First-principles data

[LAK on r2SCAN geometries] amorphous Ga-Zn oxide (Ga:Zn = 1:2), Ga atom (neighbours O at 1.79, 1.83 and 1.88 Å; nearest metal Zn at 3.03 Å; 1.58 Å from the defect) with the most spin in its sphere at an O vacancy (charge +1; the missing O was bonded to 1 Ga and 3 Zn; nearest metals Ga at 1.6 Å, Zn at 2.0 Å, Zn at 2.2 Å, Zn at 2.3 Å and Zn at 3.2 Å) (remark: not checked against measurements; a learned potential made the glass; the isotropic part lacks core polarization; this form is never the stable one in HSE06): isotropic ⁶⁹Ga hyperfine interaction A_iso = 1732 MHz, ⁶⁹Ga hyperfine tensor principal component with the smallest absolute value = 1656 MHz, intermediate-magnitude principal value of the ⁶⁹Ga hyperfine tensor = 1657 MHz, principal ⁶⁹Ga hyperfine coupling constant of largest magnitude = 1884 MHz
[r2SCAN+rVV10] OH-terminated anatase TiO2(001) with 4.7 terminal OH groups per nm², reaction OH* + aniline → NHPh* + H2O (surface group's replacement), surface cell area 1.28 nm² (remark: not checked against measurements; the barrier may be largely the molecule's release from another site): Ea (relative to the adsorbed state) = 1.13 eV, transition-state energy relative to the separated reactants = 0.05 eV, reverse barrier from the adsorbed products = 0.09 eV, maximum uphill energy along the full pathway through desorption, from any state to any later one = 1.49 eV
[rev-vdW-DF2] the reaction Si3H8* → SiH3SiHSiH3* + H* on Si-terminated NbSi2(10-12) (remark: it probably has a faster way to split): Si-H bond length in the transition state (breaking bond) = 1.58 angstrom, absolute value of the transition-state imaginary frequency, frozen slab = 265 1/cm, q_Bader(ads) at the TS = -1.17 e, change in forward activation energy on including zero-point energy = -0.05 eV
[r2SCAN on r2SCAN+rVV10 geometries] Al_Hf defect at the head-to-tail 90° (011) domain wall in Pca21 Hf0.5Zr0.5O2, a twin that exchanges b and c, by the operation (a,c,b), cations ordered in planes that alternate along a, charge -1, defect at (0, 0, 0) of the non-polar parent's cell, one defect per 75 Å² of wall, wall moving with oxygen staying in its cation tetrahedron (remark: not checked against measurements; the periodic cell distorts the wall's potential step; the wall slides freely from some places; uncorrected for its images' field, which can attract the wall): Ea for domain-wall motion past the defect (overall, easy direction) = 0.313 eV, overall energy barrier for the domain wall to pass the defect, harder direction = 0.359 eV